Formula  Space group  System  Theory  Remark  Result
MoN2W2Zr  No. 99  -  PET-OMat-S (machine-learned potential)  -  elastic modulus C44 21.21 GPa; Poisson's ratio (Voigt–Reuss–Hill average) 0.409
AlPtY4Zn2  No. 166  -  HSE  -  DOS near EF (about ±0.4 eV) 0.433 states/eV per atom
ordered GaP0.875As0.125  No. 8  neutral Ga vacancy (V_Ga) (site 3 of 8), 32-atom cell, μi = μi(pure element)  GGA-PBEsol  doubtful: it relaxed to a cell whose proportions differ from the given one's by over 8%  defect formation enthalpy ΔHf 4.19 eV
HfN2Ti2  No. 71  -  GGA-PBEsol  -  formation energy per atom -1.68 eV/atom
CaCu2GaGe  No. 44  -  r2SCAN+SOC  -  DOS near EF (about ±0.2 eV) 0.362 states/eV per atom
MgO3Ti (100)  No. 2  film 10.0 angstroms in thickness  sX-LDA  -  valence band maximum below the vacuum level 6.87 eV
Au3CuIn2Ir2Sc8  No. 6  -  vdW-DF2  doubtful: it includes the strain energy of another functional's geometry  ΔH_mix relative to Sc4IrCu2In (R-3m) and Sc4IrAu2In (R-3m) 2.398 meV per atom
Co3Ni3Ru  No. 160  -  SevenNet-0 (machine-learned potential)  -  elastic modulus C44 56.48 GPa; Poisson's ratio (Voigt–Reuss–Hill average) 0.371; longitudinal wave speed cL in a polycrystal 5.772 km s⁻¹; S-wave velocity of the polycrystalline material 2.614 km s⁻¹; Debye characteristic temperature from elastic data 389.8 K